With PBEsol on HSE06 geometries, we obtain for O-site C neighboring Hf-site Ti in monoclinic HfO₂ (space group P2₁/c, monoclinic) (charge +1, spin 1/2, on the O site with 3 Hf at a mean 2.08 Å, about C1 symmetry, nucleus: C with 1 O at 1.39 Å, 1 Ti at 1.96 Å and 2 Hf at 2.36 to 2.68 Å, part of the defect and with the most spin) (remark: this charge is never the stable one) an isotropic ¹³C hyperfine coupling a of 42.2 MHz, an axial ¹³C hyperfine coupling b (A∥ = a + 2b) of 46.4 MHz and a net spin on the atom (in its Voronoi cell) of 0.518 electrons.